Calculated properties

According to hybrid DFT (HSE06), FrSnTe3 in P-1, triclinic has a calculated bandgap of 1.52 eV.